According to DD-r²SCANH, monoclinic BaSr₃Mg₂As₄ (Cm, #8) (-0.75% uniaxial strain along [001]) has a calculated lowest direct band-gap energy E_dir of 2.077 eV.
According to PBEsol, hexagonal V₄SiSnC₂ (P6̄m2, #187) has a volume of 12.0 Å³/atom.
According to MACE-MPA-0 (machine-learned potential), tetragonal BaZnAl₃ (I4mm, #107) has a bulk elastic modulus of 53 GPa.
At the r2SCAN level, hexagonal FrInTe₂ (P6₃/mmc, #194) shows a lowest optical phonon frequency at Γ (imaginary shown as negative) of 23.99 cm⁻¹.
At the OFR2 level, WCoPt (Imm2) shows a density of states N(E) averaged over approximately E_F ± 0.2 eV of 0.758 states/eV per atom and an average Fermi velocity of 4.088 10⁵ m/s.
According to MACE-MPA-0 (machine-learned potential), TiCoNiAl3 (I4/mmm) has a VRH shear modulus G of 83.39 GPa, a modulus of elasticity (Hill average) of 212.4 GPa, a highest Gamma-point phonon wavenumber of the calculated cell of 347.4 cm⁻¹, a mixing energy relative to TiNi₂Al₃ and TiCo₂Al₃ in the P4/mmm structure of 10.04 meV atom⁻¹, a Poisson's ratio (Voigt–Reuss–Hill average) of 0.274 and a polycrystalline longitudinal sound velocity of 7.205 km/s.
At the SevenNet-l3i5 (machine-learned potential) level, TaRuNiZn (F-43m) shows a VRH shear modulus G of 29.70 GPa, a modulus of elasticity (Hill average) of 85.06 GPa, a C11 of 219.4 GPa, a C12 of 203.9 GPa, a C44 of 66.34 GPa and a Poisson's ratio (Voigt–Reuss–Hill average) of 0.432.
According to WC, trigonal Ca₂GeSe₃ (P3̄m1, #164) has a calculated lowest direct band-gap energy E_dir of 1.462 eV.
According to HSE06, tetragonal SiGe₁₃ (I4̄m2, #119) has a calculated lowest direct band-gap energy E_dir of 0.954 eV and a hole effective mass (harmonic mean over directions) of 0.089 m0.
At the MS-B86bl level, trigonal BaMg₂N₂ (P3̄m1, #164) (at 9 GPa) shows a calculated E_gap of 1.15 eV.
At the PET-MAD-S 1.6 (machine-learned potential) level, trigonal Ti₄Si₂CN (P3̄m1, #164) shows a lowest optical phonon frequency at Γ (imaginary shown as negative) of 122.4 cm⁻¹.
According to LAK, NiAu7 (Fm-3m) has a ΔE_f of 0.09 eV atom⁻¹.